With PBEsol ΔSCF on r2SCAN geometries, we obtain for a phosphorus interstitial (P(i)) in 3C-GaP (charge +1, atom: P with 1 P at 2.19 Å and 3 Ga at 2.35 to 2.45 Å, bonded to the defect's own P) (remark: such values missed their lab check, which had only other elements) a ΔBE(P 2p) vs. defect-free bulk of 0.64 eV.

Calculations on the boron-phosphorus pair (BSi–PSi) in beta-Si3N4 (space group P6_3/m, No. 176) (charge 0, atom: P with 4 N at 1.63 to 1.69 Å, part of the defect) with PBEsol ΔSCF on r2SCAN geometries (remark: such values missed their lab check, which had only other elements) yield a P 2p core-level shift with respect to P_Si in the +1 charge state of -0.74 eV.

Calculations on a P atom (bonded to 4 Ga at 2.36 to 2.37 Å; 6.8 Å into the GaP from the interface) in a stack of fully strained GaP on Si(001) with PBEsol ΔSCF on HSE06 geometries (remark: atoms' shifts narrowly missed their lab check; one small model of the interface) yield a P 2p XPS peak shift toward higher binding energy from the average position inside the GaP of 0.00 eV, an initial-state (IS) term of the P 2p core-level shift (CLS) with the mean line inside the GaP set to zero of 0.00 eV and a screening contribution to the P 2p binding energy shift relative to the average in the GaP interior of 0.00 eV.

With HSE06 ΔSCF on r2SCAN geometries, we obtain for an oxygen substitutional on phosphorus (OP) in zinc-blende InP (charge +1, atom: P with 4 In at 2.56 to 2.59 Å, 4.1 Å from the defect) (remark: such values missed their lab check, which had only other elements; one k-point can split like atoms by about 0.3 eV) a ΔBE(P 2p) vs. defect-free bulk of 0.27 eV.

Calculations on a phosphorus substitutional on oxygen (PO) in ZnGaInO4 (space group P2/m, No. 10) (Ga and Zn ordered in rows, charge +1, on the O site with 2 Ga at 1.90 Å and 2 Zn at 1.99 to 2.34 Å, atom: P with 1 O at 1.71 Å, 1 Zn at 2.15 Å and 2 Ga at 2.28 Å, part of the defect) with HSE06 ΔSCF on r2SCAN geometries (remark: such values missed their lab check, which had only other elements) yield a P 2p core-level shift with respect to P_O in the -1 charge state of 2.96 eV.

With HSE06 ΔSCF on r2SCAN geometries, we obtain for the phosphorus-oxygen pair (P(Si)–O(i)) in α-quartz SiO2 (space group P3_221, No. 154) (charge +1, atom: P with 4 O at 1.52 to 1.58 Å, part of the defect) (remark: such values missed their lab check, which had only other elements) a P 2p core-level shift with respect to P_Si in the +1 charge state of -0.14 eV.

With r2SCAN ΔSCF, we obtain for P on Si's site in Si2N2O (space group Cmc21) (charge -1, atom: P with 1 O at 1.61 Å and 2 N at 1.76 to 1.78 Å, part of the defect) (remark: such values missed their lab check, which had only other elements) a P 2p core-level shift with respect to P_Si in the +1 charge state of -3.89 eV, an initial-state contribution to the P 2p core-level shift relative to substitutional P on the Si site in charge state +1 of -3.82 eV and a final-state screening term in ΔEB(P 2p) relative to P_Si(q = +1) of -0.07 eV.

With PBEsol ΔSCF on r2SCAN geometries, we obtain for the phosphorus-fluorine pair (P(Si)–F(i)) in 4H-SiC (space group P6_3mc, No. 186) (4H polytype, charge 0, on the Si site with 4 C at 1.88 to 1.89 Å, atom: P with 4 C at 1.82 to 1.85 Å, part of the defect) (remark: such values missed their lab check, which had only other elements) a P 2p core-level shift with respect to P_Si in the +1 charge state of -0.42 eV.

Calculations on the phosphorus–vacancy pair (PGe–VGe) in diamond-cubic Ge (space group Fd-3m, No. 227) (at the measured lattice, charge -3, atom: P with 3 Ge at 2.38 to 2.39 Å, part of the defect) with PBEsol ΔSCF on r2SCAN geometries (remark: such values missed their lab check, which had only other elements; one k-point can split like atoms by about 0.3 eV; less sure, as charge may have moved towards the hole) yield a P 2p core-level shift with respect to P_Ge in the +1 charge state of -1.44 eV.

Calculations on the phosphorus-vacancy pair (PN–VN) in hexagonal GaN (charge +1, atom: P with 4 Ga at 2.21 to 2.23 Å, part of the defect) with r2SCAN ΔSCF (remark: such values missed their lab check, which had only other elements) yield a P 2p core-level shift with respect to P_Ga in the +2 charge state of -5.71 eV, an initial-state contribution to the P 2p core-level shift relative to substitutional P on the Ga site in charge state +2 of -5.17 eV and a final-state screening term in ΔEB(P 2p) relative to P_Ga(q = +2) of -0.54 eV.

With r2SCAN ΔSCF, we obtain for the phosphorus-fluorine pair (P(Ge)–F(i)) in zinc-blende Si0.5Ge0.5 (an ordered alloy, charge 0, atom: P with 4 Si at 2.33 to 2.68 Å, part of the defect) (remark: such values missed their lab check, which had only other elements; one k-point can split like atoms by about 0.3 eV) a P 2p core-level shift with respect to P_Ge in the +1 charge state of -0.82 eV, an initial-state contribution to the P 2p core-level shift relative to substitutional P on the Ge site in charge state +1 of -0.81 eV and a final-state screening term in ΔEB(P 2p) relative to P_Ge(q = +1) of -0.01 eV.

Calculations on P on O's site in alpha-Al2O3 (space group R-3c) (charge +1, atom: P with 1 O at 1.84 Å and 4 Al at 2.13 to 2.34 Å, part of the defect) with r2SCAN ΔSCF (remark: such values missed their lab check, which had only other elements) yield a P 2p core-level shift with respect to P_Al in the +2 charge state of -6.91 eV, an initial-state contribution to the P 2p core-level shift relative to substitutional P on the Al site in charge state +2 of -6.87 eV and a final-state screening term in ΔEB(P 2p) relative to P_Al(q = +2) of -0.04 eV.

With PBEsol ΔSCF on r2SCAN geometries, we obtain for P on Se's site next to interstitial H in 2H-WSe2 (space group P63/mmc) (2H polytype, at the measured lattice, charge 0, atom: P with 1 H at 1.41 Å, 3 W at 2.38 Å and 1 Se at 3.05 Å, part of the defect) (remark: such values missed their lab check, which had only other elements) a P 2p core-level shift with respect to P_Se in the -1 charge state of 1.59 eV.

Calculations on P on S's site next to interstitial H in 2H-MoS2 (space group P63/mmc) (2H polytype, at the measured lattice, charge 0, atom: P with 1 H at 1.40 Å, 3 Mo at 2.37 Å and 1 S at 2.96 Å, part of the defect) with PBEsol ΔSCF on r2SCAN geometries (remark: such values missed their lab check, which had only other elements) yield a P 2p core-level shift with respect to P_S in the -1 charge state of 1.46 eV.